First-principles data

crystal; case; method; remark; result
aluminum substituted on the hafnium site at the 180° domain wall on (100) in ferroelectric Pca2_1 HfO2; same tetragonal distortion in both domains, no polar-layer offset, q = -1, defect at nonpolar parent coordinates (0, 0, 0), 51 Å² of DW per defect, DW motion without O leaving its cation tetrahedron; LDA on r2SCAN+rVV10 geometries; "not checked against measurements; the fixed cell favours places midway through a step; depends on the cell's width; uncorrected for its images' field, which can attract the wall"; "energy barrier for the DW to step through the point defect, easy direction of motion 0.199 eV; energy barrier for the domain wall to step through the defect in the harder direction 0.199 eV; overall barrier to wall passage through the defect, lower-barrier direction 0.422 eV; overall activation energy for the domain wall to cross the defect, harder direction 0.428 eV"
O_N substitution in the TiN(001)/amorphous Ta2O5/TiN(001) sandwich; in the electrode, 4.2 Å from interface 1, coordinated by 6 Ti, 8.6×10¹³ cm⁻²; HSE06; "one site in one model; the oxide holds a little charge at the Fermi level; only its sign was checked against measurements"; ΔΦe, positive for increasing effective work function 0.04 eV
third transition state in the aqueous cleavage of the B-O bond of BF2-OSi(OH)3 (a cluster model of borosilicate glass) by F⁻; "3 further explicit waters, etchant at 1 mol/L, associative path; at this point: B-F forms and B-O breaks"; B3LYP-D4/C-PCM; -; "B–O(leaving group) distance 2.619 Å; unsigned wavenumber of the imaginary mode 167 cm^-1; forming B–F bond distance 2.451 Å; angle of the bond being formed to the leaving-group bond 165 degrees"
the reaction SiBr* → Br* + Si* on Si-terminated C54-TiSi2(111); -; harmonic transition-state theory on optB88-vdW//rev-vdW-DF2; the same calculation in rev-vdW-DF2 missed its lab check on barriers; "log10(kf/s⁻¹) at 200 °C 10.5; log10(kf/s⁻¹) at 300 °C 10.9; log10(kf/s⁻¹) at 400 °C 11.2"